First-principles data

r2SCAN with HSE06 band edges run on CaAl4S7 in #31, substitutional magnesium impurity at the aluminum site, Wyckoff position 4b at (0.25, 0.84, 0.73), most favourable chemical potential limit for the defect finished: formation energy with the Fermi level at midgap = 0.55 eV
HSE06 run on CdTe, substitutional phosphorus impurity at the tellurium site finished: defect magnetic moment μ in the q = -1 state = 0 Bohr magnetons
r2SCAN+rVV10 run on MgCd2Te3 in Cc, self-trapped hole (remark: no self-trapped carrier was found) finished: trapping energy = 0.00 eV
r2SCAN on a learned potential's paths run on M-fergusonite LuNbO4, lutetium vacancy diffusion, ion charge: 3, path: the easiest that leads in all three directions finished: migration barrier E_m for 3D percolation = 4.01 eV
r2SCAN with HSE06 band edges run on monoclinic GaAlO3, substitutional chlorine impurity at the oxygen site, 4i site, fractional coordinates 0.17, 0, 0.62, growth regime where this defect forms most readily (remark: further charges may be stable) finished: formation energy with the Fermi level at midgap = 1.25 eV
r2SCAN+U run on Y3WO7 in #20, (110) facet, a half layer of O termination above 2 O and Y, from the bulk band edges finished: E_vac − E_CBM = 3.3 eV
HSE06 run on orthorhombic Sr2Si, (101) facet, SrSi termination above Sr, from the bulk band edges finished: E_vac − E_CBM = 2.2 eV
r2SCAN run on Rh in #194, (10-11) facet, Rh termination above Rh and Rh finished: work function = 5.0 eV; vs expt.: Rh (phase not stated): work function = 4.8 eV (Richardson constant also fitted, thermionic emission)